Simulation summary

Formula & Space group & Case & Functional & Remark & Result \\
\hline
Mg$_{0.875}$Cr$_{0.125}$S & Fm$\bar{3}$m, no. 225 & random alloy & r2SCAN & - & mixing enthalpy 22.4 meV/atom; alloy interaction parameter 0.409 eV per shared site; calculated density 2.84 g/cc; volume expansion relative to Vegard's rule 0.5 % \\
AgCuIn$_2$Se$_4$(101) surface & I$\bar{4}$, no. 82 & outermost layer Se, subsurface In, from the bulk band edges & r²SCAN+rVV10 & - & conduction band minimum below the vacuum level 5.3 eV \\
La$_9$In$_3$C$_2$(10$\bar{1}$1) surface & P$\bar{3}$m1, no. 164 & outermost layer La$_3$In$_3$, subsurface La$_6$C$_2$ & r2SCAN & - & E$_{vac}$ − E$_F$ 2.8 eV \\
FeSb$_2$Se$_4$(001) surface & C2/m, no. 12 & outermost layer Se, subsurface Sb & r²SCAN+rVV10 & - & average surface energy 0.21 J/m²; mean direction-averaged surface stress (tensile positive) 0.3 N/m \\
Sc3Ge7 & Cmmm & (110) surface, ending in Ge over Sc, Ge, Ge, Sc, Ge and Ge & r2SCAN & - & E$_{vac}$ − E$_F$ 4.3 eV \\
SrMn(CO$_3$)$_2$(01$\bar{1}$2) surface & R$\bar{3}$, no. 148 & outermost layer a half layer of O, subsurface C, O, a half layer of O and SrMn, from the bulk band edges & HSE06 & - & valence band maximum below the vacuum level 7.2 eV \\
ZnIn$_3$AsTe$_4$(013) surface & P1, no. 1 & outermost layer Te, subsurface ZnIn$_2$AsTe, from the bulk band edges & HSE06 & - & valence band maximum below the vacuum level 5.6 eV \\
CaMg$_3$GeN$_4$ & Cm, no. 8 & point defect Li$_{\mathrm{Mg}}$, Wyckoff position 2a (0.79, 0, 0.15) & HSE06 & further charges may be stable & (0/-) level relative to the valence band maximum 0.56 eV; (0/-) level's depth below the conduction band minimum 1.76 eV \\
Ba$_{12}$Cl$_5$F$_{19}$(11$\bar{2}$0) surface & P$\bar{6}$2m, no. 189 & outermost layer 2 F, subsurface 2 Cl, from the bulk band edges & r2SCAN & - & conduction band minimum below the vacuum level 0.9 eV \\
rock-salt YN & Fm$\bar{3}$m, no. 225 & point defect Hf$_{\mathrm{Y}}$, Δμ at the growth limit of lowest defect ΔH$_f$ & r²SCAN with HSE06 band edges & further charges may be stable; Its formation energy is below zero at every Fermi level, so either the crystal takes up this defect in bulk, or a competing phase that would limit it isn't listed & formation energy for E$_F$ in the middle of the band gap -0.98 eV \\
Y$_3$Si$_5$ON$_9$(010) surface & Pbcm, no. 57 & outermost layer SiO (out of SiON$_2$), subsurface 2 N, from the bulk band edges & r2SCAN & - & conduction band minimum below the vacuum level 2.8 eV \\
Ba$_5$Re$_3$O$_{15}$Cl & P6$_3$cm, no. 185 & point defect K$_{\mathrm{Ba}}$, Wyckoff position 6c at (0.26, 0, 0.24), growth conditions giving the defect its lowest formation energy & r²SCAN with HSE06 band edges & - & charge-state 0 formation energy (E$_F$ at the VB maximum) 1.90 eV; charge-state -1 formation energy (E$_F$ at the VB maximum) 2.99 eV \\
Ta$_{14}$AuS$_2$(10$\bar{1}$1) surface & R$\bar{3}$, no. 148 & outermost layer a half layer of Ta, subsurface Au & r2SCAN & - & E$_{vac}$ − E$_F$ 4.2 eV \\
Ba$_6$SrZr(BO$_3$)$_6$ & R$\bar{3}$, no. 148 & point defect Al$_{\mathrm{Zr}}$ & r²SCAN with HSE06 band edges & further charges may be stable & (0/-) level relative to the valence band maximum 1.50 eV; (0/-) level's depth below the conduction band minimum 4.38 eV \\
rutile GeO$_2$ & - & point defect Li$_{\mathrm{i}}$, Δμ at the growth limit of lowest defect ΔH$_f$ & r²SCAN with HSE06 band edges & - & formation energy for E$_F$ in the middle of the band gap 0.58 eV \\
Sr2CoMoO6 & C2/m & (20-1) surface, ending in half a plane of Co over O & r²SCAN+U & - & theoretical band gap at the surface 1.85 eV \\
LiMnI$_3$ & C2/m, no. 12 & - & r²SCAN+U+rVV10 & - & closest Mn–I contact distance 2.70 Å; closest Li–I contact distance 2.84 Å \\
C15 UAl$_2$(100) surface & - & outermost layer a half layer of U, subsurface 2 Al & r2SCAN & - & mean of the two principal surface stresses (tension positive) 1.0 N/m \\
RbEr$_2$Cu$_3$S$_5$(001) surface & Cmcm, no. 63 & outermost layer a half layer of RbCuS, subsurface S & r2SCAN & - & surface energy 0.5 J/m² \\
Zn$_2$Sn$_2$As$_3$P(001) surface & C2, no. 5 & outermost layer a half layer of As, subsurface Zn, from the bulk band edges & r²SCAN+rVV10 & - & valence band maximum below the vacuum level 4.8 eV \\
W$_5$Si$_3$ & I4/mcm, no. 140 & dilute Fe solute & r2SCAN & it replaces Si; with a chemical potential of -0.47 eV for the replaced atom & solution enthalpy referenced to the pure solute element -0.08 eV \\
VS$_3$(102) surface & P2$_1$/m, no. 11 & outermost layer a half layer of S, subsurface S, V, S, S, a half layer of S and S & r²SCAN+rVV10 & - & μ$_{loc}$ (topmost V atoms) 1.04 Bohr magnetons \\
YbHgSn(0001) surface & P6$_3$mc, no. 186 & outermost layer Sn, subsurface Hg & r2SCAN & - & E$_{vac}$ − E$_F$ 4.5 eV \\
TiIrSe4 & C2/m & - & r²SCAN+rVV10 & - & closest Ir–Se contact distance 2.50 Å; closest Ti–Se contact distance 2.53 Å \\